First-principles data

1. AuRh₃Y₄ (P4/mmm): r²SCAN average DOS within approximately ±0.4 eV of the Fermi level 0.527 states/eV per atom
2. Ga₈Pt₆Si (R3̄), neutral gallium-site vacancy (V_Ga) (6-fold site), 30-atom supercell: PBEsol average DOS within approximately ±0.4 eV of the Fermi level 0.229 states/eV per atom
3. B₄Mn₂Ta (Immm): r²SCAN average DOS within approximately ±0.4 eV of the Fermi level 0.251 states/eV per atom, spin polarisation of the electronic states near the Fermi level -17.19 %, maximum site-projected spin moment 2.443 μB
4. Ag₄Au₅In₃ (Cm): PBEsol (remark: doubtful) average DOS within approximately ±0.4 eV of the Fermi level 0.262 states/eV per atom
5. AgAl₄ (I4/m), aluminum-site lead (Pb_Al) (site 1 of 2), substituted fraction x = 1/32: r²SCAN average DOS within approximately ±0.4 eV of the Fermi level 0.355 states/eV per atom
6. Au₄InSb (P2/c), neutral indium on the antimony site (In_Sb), 24-atom supercell: HSE06 average DOS within approximately ±0.4 eV of the Fermi level 0.302 states/eV per atom
7. Mg14NbBi (P-6m2): LDA average DOS within approximately ±0.4 eV of the Fermi level 0.509 states/eV per atom
8. Sb₈Te₃ (R3̄m): MS2 average DOS within approximately ±0.4 eV of the Fermi level 0.193 states/eV per atom
9. FeCoAl2 (P4/mmm): r²SCAN average DOS within approximately ±0.4 eV of the Fermi level 0.617 states/eV per atom, spin polarisation of the electronic states near the Fermi level -63.50 %, maximum site-projected spin moment 0.873 μB
10. Ta2CrFe3 (R-3m), V substituting for Cr, 1 in 4: PBEsol average DOS within approximately ±0.4 eV of the Fermi level 1.265 states/eV per atom, spin polarisation of the electronic states near the Fermi level -10.73 %, net spin magnetisation per cell 5.583 μB, maximum site-projected spin moment 0.577 μB
11. As₂BiLu₄Sb (P2/m): HSE06 average DOS within approximately ±0.4 eV of the Fermi level 0.106 states/eV per atom
12. 4Hb-TaS2 (P63/mmc), Zn substituting for Ta (site 2 of 2), 1 in 12: r²SCAN+D3(BJ) average DOS within approximately ±0.4 eV of the Fermi level 0.455 states/eV per atom
13. ordered SnS₁.₂₅Te₀.₇₅ (P3m1), neutral tin-site vacancy (V_Sn) (site 1 of 4), 36-atom supercell: HSE06+D3(BJ) average DOS within approximately ±0.4 eV of the Fermi level 0.227 states/eV per atom
14. AgPdZn₂ (P4/mmm): HSE06 average DOS within approximately ±0.4 eV of the Fermi level 0.264 states/eV per atom
15. ScHfMn4 (F-43m), Re substituting for Mn, 1 in 16: PBEsol average DOS within approximately ±0.4 eV of the Fermi level 1.154 states/eV per atom, net spin magnetisation per cell 7.29 μB, maximum site-projected spin moment 0.761 μB
16. Au₈Cu₇Mo (I4/mmm), middle one of the dopant pairs: r²SCAN+SOC average DOS within approximately ±0.4 eV of the Fermi level 0.368 states/eV per atom
17. germanium (C2/m): PBEsol average DOS within approximately ±0.4 eV of the Fermi level 0.463 states/eV per atom
18. Co₂FeMn (I4̄m2), cobalt-site nickel (Ni_Co) (site 2 of 2), 25% Ni-doped: r²SCAN average DOS within approximately ±0.4 eV of the Fermi level 0.948 states/eV per atom, spin polarisation of the electronic states near the Fermi level -45.75 %, net spin magnetisation per cell 17.55 μB, maximum site-projected spin moment 3.245 μB
19. L12 Cu₃Pd, copper-site gold (Au_Cu), 3.7% Au-doped: HSE06 average DOS within approximately ±0.4 eV of the Fermi level 0.241 states/eV per atom
20. Sc3As2Te (P63/mmc), Se substituting for Te, 1 in 8: PBEsol average DOS within approximately ±0.4 eV of the Fermi level 0.289 states/eV per atom
21. AlC₂Zr₃ MAX phase: SCAN+rVV10 average DOS within approximately ±0.4 eV of the Fermi level 0.269 states/eV per atom
22. AsCoFe (P31m), cobalt-site iridium (Ir_Co), substituted fraction x = 1/9: LDA average DOS within approximately ±0.4 eV of the Fermi level 1.000 states/eV per atom, spin polarisation of the electronic states near the Fermi level -58.12 %, net spin magnetisation per cell 20.49 μB, maximum site-projected spin moment 2.226 μB
23. Se₅TaTe₃W₃ (P3m1), selenium-site chlorine (Cl_Se) (site 1 of 5), substituted fraction x = 1/15: rMS-RPBEl average DOS within approximately ±0.4 eV of the Fermi level 0.351 states/eV per atom
24. NbRh₅Zr₆ (C2/m), zirconium-site titanium (Ti_Zr) (next to 2 Nb and 6 Rh), substituted fraction x = 1/12: optB88-vdW average DOS within approximately ±0.4 eV of the Fermi level 0.789 states/eV per atom